Simulation summary

formula & symmetry & system & functional & remark & E$_{f}$ [eV] \\
\hline
MgZnHfO4 & Imma & neutral Mg-on-Hf antisite, 28-atom cell, from the pure elements & GGA-PBEsol & doubtful & 7.02 \\
EuFe4Al8 & I4/mmm & neutral Fe vacancy, 26-atom cell, from the pure elements & GGA-PBEsol & - & 1.96 \\